Computed values

C8H6N2S6 (space group No. 14) / r2SCAN+rVV10 / n(S 3p) per atom summed over filled states 4.0 / VBM-referenced center of mass of the occupied S 3p partial DOS -2.56 eV
Zr6TiPd (space group No. 139) / DFT-r2SCAN / n(Zr 4d) per atom summed over filled states 3.1 / band center ε_4d − E_F of occupied Zr states -1.41 eV / n(Ti 3d) per atom summed over filled states 2.9 / band center ε_3d − E_F of occupied Ti states -1.12 eV / n(Pd 4d) per atom summed over filled states 9.2 / band center ε_4d − E_F of occupied Pd states -3.69 eV
CaNi2Zn3 (space group P6/mmm) / DFT-r2SCAN / n(Ni 3d) per atom summed over filled states 9.1 / band center ε_3d − E_F of occupied Ni states -1.81 eV / n(Zn 3d) per atom summed over filled states 10 / band center ε_3d − E_F of occupied Zn states -7.50 eV
FeRh2Zn (space group No. 225) / DFT-r2SCAN / n(Fe 3d) per atom summed over filled states 6.4 / band center ε_3d − E_F of occupied Fe states -3.39 eV / n(Rh 4d) per atom summed over filled states 8.6 / band center ε_4d − E_F of occupied Rh states -2.30 eV / n(Zn 3d) per atom summed over filled states 10 / band center ε_3d − E_F of occupied Zn states -6.76 eV
Pd12Pt3Ag (space group No. 123) / DFT-r2SCAN / n(Pd 4d) per atom summed over filled states 9.3 / band center ε_4d − E_F of occupied Pd states -2.59 eV / n(Pt 5d) per atom summed over filled states 8.9 / band center ε_5d − E_F of occupied Pt states -2.98 eV / n(Ag 4d) per atom summed over filled states 9.8 / band center ε_4d − E_F of occupied Ag states -4.22 eV
IrPdGe2 (space group No. 31) / DFT-r2SCAN / n(Ge 4p) per atom summed over filled states 2.7 / band center ε_4p − E_F of occupied Ge states -4.17 eV
Ba2PdPt4Ge3 (space group P-4m2) / DFT-r2SCAN / n(Ba 5p) per atom summed over filled states 6.0 / band center ε_5p − E_F of occupied Ba states -13.09 eV / n(Pd 4d) per atom summed over filled states 9.4 / band center ε_4d − E_F of occupied Pd states -2.44 eV / n(Pt 5d) per atom summed over filled states 9.1 / band center ε_5d − E_F of occupied Pt states -3.34 eV
Y2MgGa3 (space group Fmmm) / DFT-r2SCAN / n(Y 4d) per atom summed over filled states 2.3 / band center ε_4d − E_F of occupied Y states -1.92 eV / n(Ga 4s) per atom summed over filled states 1.1 / band center ε_4s − E_F of occupied Ga states -6.76 eV / n(Ga 4p) per atom summed over filled states 2.5 / band center ε_4p − E_F of occupied Ga states -2.55 eV
MnScWO6 (space group No. 102) / r2SCAN+U / n(Mn 3d) per atom summed over filled states 4.9 / VBM-referenced center of mass of the occupied Mn 3d partial DOS -3.78 eV / n(Sc 3d) per atom summed over filled states 1.1 / VBM-referenced center of mass of the occupied Sc 3d partial DOS -3.89 eV / n(W 5d) per atom summed over filled states 2.9 / VBM-referenced center of mass of the occupied W 5d partial DOS -5.30 eV
CaLaGaO4 (space group No. 62) / DFT-r2SCAN / n(La 5d) per atom summed over filled states 1.1 / VBM-referenced center of mass of the occupied La 5d partial DOS -1.82 eV / n(La 4f) per atom summed over filled states 0.2 / VBM-referenced center of mass of the occupied La 4f partial DOS -0.90 eV / n(Ga 4s) per atom summed over filled states 0.5 / VBM-referenced center of mass of the occupied Ga 4s partial DOS -4.55 eV
C20H10Cl6O2 (space group No. 2) / r2SCAN+rVV10 / n(Cl 3p) per atom summed over filled states 5.0 / VBM-referenced center of mass of the occupied Cl 3p partial DOS -3.11 eV
Li3TlIn2O6 (space group No. 12) / DFT-r2SCAN / n(Tl 6s) per atom summed over filled states 0.8 / VBM-referenced center of mass of the occupied Tl 6s partial DOS -5.14 eV / n(Tl 6p) per atom summed over filled states 0.8 / VBM-referenced center of mass of the occupied Tl 6p partial DOS -2.70 eV / n(In 5s) per atom summed over filled states 0.6 / VBM-referenced center of mass of the occupied In 5s partial DOS -4.32 eV
C30H24CoN8O10 (space group No. 2) / r2SCAN+rVV10 / n(Co 3d) per atom summed over filled states 7.2 / VBM-referenced center of mass of the occupied Co 3d partial DOS -3.28 eV / n(C 2p) per atom summed over filled states 2.4 / VBM-referenced center of mass of the occupied C 2p partial DOS -6.36 eV / n(O 2p) per atom summed over filled states 4.7 / VBM-referenced center of mass of the occupied O 2p partial DOS -5.30 eV
Ca2GaTaO6 (space group No. 14) / DFT-r2SCAN / n(O 2p) per atom summed over filled states 5.1 / VBM-referenced center of mass of the occupied O 2p partial DOS -1.75 eV
Rb4H3Cl (space group Cmmm) / r2SCAN+rVV10 / n(Rb 4p) per atom summed over filled states 6.0 / VBM-referenced center of mass of the occupied Rb 4p partial DOS -10.55 eV / n(H 1s) per atom summed over filled states 1.6 / VBM-referenced center of mass of the occupied H 1s partial DOS -0.47 eV / n(Cl 3p) per atom summed over filled states 5.8 / VBM-referenced center of mass of the occupied Cl 3p partial DOS -2.87 eV
Li2BeGeSe4 (space group No. 82) / DFT-r2SCAN / n(Ge 4s) per atom summed over filled states 1.3 / VBM-referenced center of mass of the occupied Ge 4s partial DOS -9.03 eV / n(Ge 4p) per atom summed over filled states 2.2 / n(Se 4p) per atom summed over filled states 4.6 / VBM-referenced center of mass of the occupied Se 4p partial DOS -1.93 eV